First-principles data

reaction MoOCl4(g) + 3/2 N2H4(g) → Mo(s) + 3/2 N2(g) + 4 HCl(g) + H2O(g); RPBE//rev-vdW-DF2 (remark: this method missed its lab check, putting depositions too far uphill); reaction energy (electronic): 0.08 eV; ΔrG at 200 °C, pi = 1 bar for every gas: -3.07 eV; ΔrG at 300 °C, pi = 1 bar for every gas: -3.62 eV; ΔrG at 400 °C, pi = 1 bar for every gas: -4.16 eV